Computed values

We ran r2SCAN on the (111) surface of Hf3Cr2Ga6 (Pmmn) and found that its surface energy is 1.73 J/m². When the chalcopyrite CdSnSb$_{2}$(114) surface is calculated with r²SCAN+rVV10, the surface energy is 0.63 J/m². When the (110) surface of K2SiN2 (I-42d) is calculated with r2SCAN, the surface energy is 0.72 J/m². We ran r2SCAN on the (112) surface of MnPt (P4/mmm) and found that its surface energy is 2.07 J/m².